DFT-PBEsol gives SnSeO₄ (Pnma) a bulk modulus of 22 GPa.
WC predicts that rock-salt BaS (Fm3̄m) has a bulk modulus of 47 GPa. In the lab, it shows a bulk modulus of 55.6 GPa.